AMSET without the carriers' screening of phonons (r2SCAN's bands fitted to HSE06's, with spin-orbit coupling) predicts that half-Heusler TaRhSn has a share of polar phonons in the pure crystal's scattering of holes at 600 K of 84 %, a ratio of the best axis's peak power factor with holes at 600 K by AMSET to the worst axis's at that doping of 1.0, a peak power factor with holes at 600 K by AMSET along the best axis of 69.8 μW/(cm K²), a conductivity with 10¹⁹ holes per cm³ at 600 K by AMSET of 21 S/cm and a mobility with 10¹⁹ holes per cm³ at 600 K by AMSET of 13 cm²/(V s).